Computed values

* tetragonal Mn<sub>2</sub>CoZnC (space group P4/mmm, #123): r²SCAN mean atomic volume 12 Å³ per atom
* BaAcScHfO6 (space group R3): r²SCAN enthalpy of formation -3.7 eV/atom